bare Mo(110), Mo atom (bonded to 2 O and 2 Cl, and to 2 Mo of the surface) of intact adsorbed MoO2Cl2, coverage 0.89 per nm² / PBEsol ΔSCF on r2SCAN+rVV10 geometries (remark: its lab check passed, but had no case like this; partly dissociated, with a bond stretched by over 18%; at best metastable, as a reacted form is lower; less sure for a transition metal in a compound) / Mo 3d5/2 XPS peak position on a Fermi-referenced binding-energy scale calibrated with one measured line 228.09 eV / binding energy offset of the molybdenum 3d5/2 photoemission peak from the substrate's own peak 0.20 eV